We ran r2SCAN meta-GGA on ScZn in contact with Si(100) and found that its interface energy is -0.07 J/m².

We ran r2SCAN meta-GGA on Al in contact with Si(110) and found that its interface energy is 1.05 J/m².

When RuGa in contact with GaAs(100) is calculated with r2SCAN meta-GGA, the interface energy is 0.94 J/m².

When Zr3In in contact with Ge(110) is calculated with r2SCAN meta-GGA, the interface energy is -0.54 J/m².

When TiN in contact with β-Ga2O3(001) is calculated with r2SCAN meta-GGA, the interface energy is 0.95 J/m².

When VRh3 in contact with ZnO(000-1) is calculated with r2SCAN meta-GGA, the interface energy is 1.44 J/m².

When Ru2Si in contact with 4H-SiC(000-1) is calculated with r2SCAN meta-GGA, the interface energy is 1.49 J/m².

We ran r2SCAN meta-GGA on Pt2Sn3 in contact with O-terminated diamond(111) and found that its interface energy is -1.82 J/m².